According to r2SCAN+rVV10, trigonal Y2BiI2 (P-3m1, no. 164) has a magnetic moment of 0.00 μB/atom.
At the r²SCAN level, tetragonal Cs2ZnO2 (I4/mmm, no. 139) shows a magnetic moment of 0.00 μB/atom.
At the r²SCAN level, tetragonal Sn2PS (P4/mmm, no. 123) shows a magnetic moment of 0.00 μB/atom.
According to HSE06, orthorhombic SrZnO2 (Pnma, no. 62) has a magnetic moment of 0.00 μB/atom.